Within r2SCAN+rVV10, the magnesium chloride (0001) (P-3m1)/indium monoselenide (0001) (P-6m2) interface, lattice match 2 is found to have a work of separation W_sep of 0.175 J/m^2, a shortest distance across the interface of 3.54 angstrom and an interface dipole potential step ΔV of -0.0388 eV. the Pd2B (110) (Pnnm)/hafnium oxide (11-1) (P2_1/c) interface was studied in r2SCAN+rVV10 (remark: this method failed a lab check: work of separation), where its work of separation W_sep equals 0.963 J/m^2. potassium hexafluorosilicate (110) (Fm-3m) on top of RbNdO2 (10-14) (R-3m) was studied in r2SCAN+rVV10 with HSE06 band edges (remark: 4f levels left out), where its valence band offset ΔEv (positive if lower in the substrate) equals -5.14 eV and its conduction band offset ΔEc (positive if lower in the substrate) equals 0.277 eV. Within r2SCAN+rVV10, the gallium(II) sulfide (0001) (P6_3/mmc)/manganese phosphorus trisulfide (001) (C2/m) interface is found to have a work of separation W_sep of 0.274 J/m^2, a shortest distance across the interface of 3.75 angstrom and an interface dipole potential step ΔV of 0.0337 eV. rubidium fluoride (100) (Fm-3m) on top of magnesium oxide (100) (Fm-3m) was studied in r2SCAN+rVV10 with HSE06 band edges, where its valence band offset ΔEv (positive if lower in the substrate) equals -2.02 eV and its conduction band offset ΔEc (positive if lower in the substrate) equals -0.975 eV. the calcium sulfate (100) (Cmcm)/calcium orthogermanate (101) (Pnma) interface was studied in r2SCAN+rVV10, where its work of separation W_sep equals 1.06 J/m^2, its shortest distance across the interface equals 2.24 angstrom and its interface dipole potential step ΔV equals 2.12 eV. the sodium fluoride (100) (Fm-3m)/Ca3PN (100) (Pm-3m) interface, lattice match 4 was studied in r2SCAN+rVV10, where its work of separation W_sep equals 0.380 J/m^2, its shortest distance across the interface equals 2.42 angstrom and its interface dipole potential step ΔV equals -1.03 eV. calcium fluoride (110) (Fm-3m) on top of magnesium sulfide (100) (Fm-3m) was studied in r2SCAN+rVV10 with HSE06 band edges, where its valence band offset ΔEv (positive if lower in the substrate) equals -4.89 eV and its conduction band offset ΔEc (positive if lower in the substrate) equals 0.768 eV. Within HSE06+SOC, the InxGa1−xN (x = 0.125)–InxGa1−xN (x = 0.375) heterointerface, pseudomorphic on In0.125Ga0.875N(10−10) (remark: this method failed a lab check: barrier for holes) is found to have a valence band offset ΔEv (positive if lower in the second layer) of -0.221 eV. magnesium sulfide (100) (Fm-3m) on top of beryllium selenide (100) (F-43m) was studied in r2SCAN+rVV10 with HSE06 band edges, where its valence band offset ΔEv (positive if lower in the substrate) equals -0.966 eV and its conduction band offset ΔEc (positive if lower in the substrate) equals -0.467 eV. Rh2Si on an indium phosphide (110) substrate was studied in r2SCAN with HSE06 band edges (remark: this method failed a lab check: a barrier's change between two contacts on one III–V crystal; this method failed a lab check: a barrier's change between two nitrides or other such compounds on Si or Ge), where its electron injection barrier equals 0.163 eV and its hole injection barrier equals 1.17 eV. Within r2SCAN+rVV10, I4/mmm Pt2Si(101) on F-43m ZnS(110) (remark: this method failed a lab check: work of separation) is found to have a work of separation W_sep of 1.03 J/m^2. Within r2SCAN+rVV10, the diyttrium carbide (0001) (R-3m)/Nb3Te4 (11-20) (P6_3/m) interface is found to have a work of separation W_sep of 1.77 J/m^2, a shortest distance across the interface of 2.96 angstrom and a CPD of -0.510 eV. a bilayer with platinum dioxide on top of gallium selenide was studied in r2SCAN+rVV10 with HSE06 band edges, where its conduction band offset ΔEc (positive if lower in the bottom layer) equals -1.34 eV. Fm-3m KF(100) on R-3m RbYS2(11-20), fit 2 was studied in r2SCAN+rVV10 with HSE06 band edges, where its valence band offset ΔEv (positive if lower in the substrate) equals -4.46 eV and its conduction band offset ΔEc (positive if lower in the substrate) equals 0.715 eV. Within r2SCAN+rVV10 with HSE06 band edges, magnesium oxide (100) (Fm-3m) on top of potassium aurate (010) (Pmmm) is found to have a valence band offset ΔEv (positive if lower in the substrate) of -1.53 eV and a conduction band offset ΔEc (positive if lower in the substrate) of 2.27 eV. Pbcn V2C(111) on P21/c HfO2(11-1) was studied in r2SCAN+rVV10 (remark: this method failed a lab check: work of separation), where its work of separation W_sep equals 2.45 J/m^2. Within r2SCAN+rVV10, the barium selenide (100) (Fm-3m)/strontium peroxide (001) (I4/mmm) interface is found to have a work of separation W_sep of 0.434 J/m^2, a shortest distance across the interface of 2.68 angstrom and an interface dipole potential step ΔV of 0.140 eV. Within r2SCAN+rVV10 with HSE06 band edges, a molybdenum dioxide (100) (P4_2/mnm) contact on copper cadmium tin sulfide (103) (I-42m) (remark: this method failed a lab check: a barrier's change between two metals on one substrate) is found to have an electron injection barrier of 0.541 eV and a hole injection barrier of 0.529 eV. Within r2SCAN+rVV10, the silver chloride (100) (Fm-3m)/InGa3N4 (010) (Cm) [wurtzite (11-20)] interface is found to have a work of separation W_sep of 1.36 J/m^2, a shortest distance across the interface of 2.19 angstrom and an interface dipole potential step ΔV of -0.162 eV. Ta7C3 (space group P-3) (partner: Zn(0001)) was studied in r2SCAN meta-GGA, where its r2SCAN work of adhesion to Zn(0001) equals 3.32 J/m^2. Within r2SCAN+rVV10, the titanium diboride (10-11) (P6/mmm)/magnesium oxide (100) (Fm-3m) interface, lattice match 2 is found to have a shortest distance across the interface of 2.24 angstrom and an interface dipole potential step ΔV of 1.65 eV. the magnesium chloride (0001) (P-3m1)/molybdenum diselenide (0001) (P6_3/mmc) interface was studied in r2SCAN+rVV10, where its work of separation W_sep equals 0.210 J/m^2, its shortest distance across the interface equals 3.52 angstrom and its interface dipole potential step ΔV equals -0.0510 eV. Within r2SCAN+rVV10, the NdMg2 (100) (Fd-3m)/aluminum nitride (10-10) (P6_3mc) interface, lattice match 3 is found to have a shortest distance across the interface of 2.12 angstrom and an interface dipole potential step ΔV of -0.932 eV. Within r2SCAN+rVV10, the Cu3Sn (100) (Pmmn)/titanium aluminum carbide 312 (0001) (P6_3/mmc) interface is found to have a work of separation W_sep of 3.64 J/m^2, a shortest distance across the interface of 2.58 angstrom and a CPD of -0.108 eV. the lanthanum oxychloride (001) (P4/nmm)/LaCuO2 (01-12) (R-3m) interface was studied in r2SCAN+rVV10, where its work of separation W_sep equals 0.349 J/m^2, its shortest distance across the interface equals 2.98 angstrom and its interface dipole potential step ΔV equals 0.294 eV. copper on a silicon (110) substrate was studied in r2SCAN meta-GGA, where its energy per unit interface area equals 0.858 J/m^2. Within r2SCAN+rVV10 with HSE06 band edges, calcium fluoride (111) (Fm-3m) on top of calcium molybdate (101) (I4_1/a), lattice match 2 is found to have a valence band offset ΔEv (positive if lower in the substrate) of -2.23 eV and a conduction band offset ΔEc (positive if lower in the substrate) of 2.44 eV. Within r2SCAN+rVV10 with HSE06 band edges, monolayer WSSe (S side down) on TiC(100) (remark: this method failed a lab check: a barrier's change between two contacts, against spectra) is found to have an electron injection barrier of 0.593 eV and a hole injection barrier of 1.34 eV. β-Al0.25Ga1.75O3/β-AlGaO3 on β-Ga2O3(001) was studied in a dielectric-dependent hybrid+SOC (remark: this method failed a lab check: barrier for holes), where its valence band offset ΔEv (positive if lower in the second layer) equals 0.0929 eV. Within r2SCAN meta-GGA, InSn2ON3 (space group R-3m) is found to have a ρ_calc of 7.24 g/cm^3, a formation energy with respect to competing phases of 62 meV per atom and a cohesive energy (E_coh) of 4.13 eV/atom. P-31m Ta2N(10-10) on P63mc AlN(11-20) was studied in r2SCAN+rVV10 (remark: this method failed a lab check: work of separation), where its work of separation W_sep equals 3.77 J/m^2.